Computed values

When a nanosheet of S2 Zr1 is calculated with MACE-MPA-0 (machine-learned potential), the mean in-plane Young's modulus of the sheet is 71.07 N/m.
When a nanosheet of Br2 Cd1 is calculated with DFT-LDA, the mean in-plane Young's modulus of the sheet is 28.36 N/m.
When a nanosheet of In2 S4 Zn1 is calculated with r2SCAN meta-GGA (remark: doubtful: the smearing may have much effect on the result), the mean in-plane Young's modulus of the sheet is 103.2 N/m.
We ran rev-vdW-DF2 on a nanosheet of S2 Ti1 and found that its mean in-plane Young's modulus of the sheet is 53.06 N/m.
When a sheet of BiOF is calculated with DFT (PBEsol), the mean in-plane Young's modulus of the sheet is 102.1 N/m.
We ran MACE-MPA-0 (machine-learned potential) on a nanosheet of Hf1 S3 Sn1 Te1 (remark: doubtful: differences from other cells or methods may come from unequal k-meshes, smearings or other settings) and found that its mean in-plane Young's modulus of the sheet is 43.01 N/m.
We ran r2SCAN meta-GGA on a sheet of AlB3N2P2 and found that its mean in-plane Young's modulus of the sheet is 188.9 N/m.
We ran SevenNet-0 (machine-learned potential) on a nanosheet of Ga2 Se1 Te1 and found that its mean in-plane Young's modulus of the sheet is 34.89 N/m.
We ran DFT-LDA on a nanosheet of In1 Te1 and found that its mean in-plane Young's modulus of the sheet is 45.11 N/m.
We ran DFT (PBEsol) on a nanosheet of In2 Se1 Te1 and found that its mean in-plane Young's modulus of the sheet is 45.87 N/m.
When a nanosheet of Al2 Se1 Te1 is calculated with DFT (PBEsol), the mean in-plane Young's modulus of the sheet is 62.38 N/m.
We ran DFT (PBEsol) on a nanosheet of Ag1 F1 and found that its mean in-plane Young's modulus of the sheet is 17.67 N/m.
When a sheet of CdCl2 is calculated with DFT (PBEsol), the mean in-plane Young's modulus of the sheet is 27.20 N/m.
We ran DFT (PBEsol) on a sheet of BiOCl and found that its mean in-plane Young's modulus of the sheet is 90.65 N/m.
When a nanosheet of F1 Tl1 is calculated with r2SCAN meta-GGA, the mean in-plane Young's modulus of the sheet is 20.69 N/m.
When a nanosheet of Se2 Zr1 is calculated with DFT (PBEsol), the mean in-plane Young's modulus of the sheet is 64.58 N/m.